{"compound": "orthorhombic Ag2SO4(001) covered by monoclinic MoO2(10-1)", "method": "r2SCAN+rVV10", "minimum distance across the interface d_min [Å]": 2.19, "dipole potential step across the interface [eV]": -0.0118}
{"compound": "LaMg6Ge2", "space_group": "No. 123", "method": "r²SCAN", "cell volume per atom [Å^3/atom]": 22.4}
{"compound": "Fd-3m La2Zr2O7(110) on I-42d CuGaSe2(110)", "method": "r2SCAN+rVV10", "ideal work of separation [J m-2]": 0.720, "minimum distance across the interface d_min [Å]": 1.85, "dipole potential step across the interface [eV]": -1.54}
{"compound": "cubic Rb2S(110) on top of cubic GaAs(100), coincidence cell 2", "method": "r2SCAN+rVV10 with HSE06 band edges", "hole barrier from Rb2S into GaAs [eV]": -1.02, "electron barrier from GaAs into Rb2S [eV]": 0.631}
{"compound": "Cr(110) on LaAlO3(10−14) (rhombohedral perovskite structure)", "method": "r2SCAN+rVV10", "remark": "this method failed a lab check: a work of adhesion's change between two substrates", "ideal work of separation [J m-2]": 1.90, "interfacial work of adhesion (bounded above by 2γ of the metal) [J m-2]": 1.90, "contact angle [°]": 113}
{"compound": "rhombohedral SnSb2Te4(0001) covered by B3 AlSb(111)A, coincidence cell 2", "method": "r2SCAN+rVV10", "ideal work of separation [J m-2]": 0.489, "minimum distance across the interface d_min [Å]": 2.81, "dipole potential step across the interface [eV]": 0.0959}
{"compound": "orthorhombic MgB4(100) covered by rhombohedral Bi(01-12)", "method": "r2SCAN+rVV10", "minimum distance across the interface d_min [Å]": 3.00, "dipole potential step across the interface [eV]": 0.0501}
{"compound": "Pm-3m TiRu(110) on P-31m BaSb2O6(10-11)", "method": "r2SCAN+rVV10 with HSE06 band edges", "remark": "this method failed a lab check: a barrier's change between two metals on one substrate", "electron Schottky barrier [eV]": 0.688, "hole Schottky barrier [eV]": 4.18}
{"compound": "rhombohedral GeTe(11-20) covered by cubic C(110)", "method": "r2SCAN+rVV10", "minimum distance across the interface d_min [Å]": 2.01}
{"compound": "hexagonal GdInO3(10-10) on top of TiO2(110) (P4_2/mnm)", "method": "r2SCAN+rVV10 with HSE06 band edges", "remark": "4f levels left out", "hole barrier from GdInO3 into TiO2 [eV]": -0.245, "electron barrier from TiO2 into GdInO3 [eV]": -0.0793}
{"compound": "hexagonal Zr(10-10) on top of B1 MgO(100), coincidence cell 2", "method": "r2SCAN+rVV10 with HSE06 band edges", "remark": "this method failed a lab check: a barrier's change between two metals on one substrate", "electron Schottky barrier [eV]": 1.95, "hole Schottky barrier [eV]": 4.75}
{"compound": "In0.4375Al0.25Ga0.3125As0.875P0.125/InAlP (In content 87.5%), (110) orientation, at the in-plane lattice constant of In0.8125Ga0.1875As", "method": "HSE06 + SOC", "electron barrier from In0.4375Al0.25Ga0.3125As0.875P0.125 into In0.875Al0.125P [eV]": 0.162, "hole barrier from In0.4375Al0.25Ga0.3125As0.875P0.125 into In0.875Al0.125P [eV]": 0.335, "computed bandgap of In0.4375Al0.25Ga0.3125As0.875P0.125 [eV]": 0.682, "computed bandgap of In0.875Al0.125P [eV]": 1.18}
{"compound": "Mo2N(001)–Re(0001) interface", "method": "r2SCAN+rVV10", "ideal work of separation [J m-2]": 4.11, "interfacial work of adhesion (bounded above by 2γ of the metal) [J m-2]": 4.11, "contact angle [°]": 73.6, "interlayer distance at the interface [Å]": 2.27}
{"compound": "monoclinic La2Si2O7(001) covered by rhombohedral Ni3S2(10-11)", "method": "r2SCAN+rVV10", "remark": "this method failed a lab check: work of separation", "ideal work of separation [J m-2]": 0.735}
{"compound": "P63/mmc PtSn(10-10) on 4H SiC(11-20)", "method": "r2SCAN+rVV10", "remark": "this method failed a lab check: work of separation", "ideal work of separation [J m-2]": 1.91}
{"compound": "Li4Hg3Sb", "space_group": "No. 229", "method": "r2SCAN+rVV10", "total magnetic moment per atom [Bohr magnetons per atom]": 0.00}